DFT results

With DD-r²SCAN, we obtain for the (Zr<sub>Si</sub>–Zr<sub>Si</sub>) defect complex in alpha-quartz silicon dioxide (total spin moment of 0 μB in the 0 charge state and 1 μB in the -1 charge state, with a metastable structure in the -1 charge state) (remark: the same atoms are lower as another defect; the pair isn't bound at some charges) a ΔQ (0/-1) of 7.72 amu^½ Å and a maximum displacement of any atom between the q = 0 and q = -1 geometries of 0.65 Å.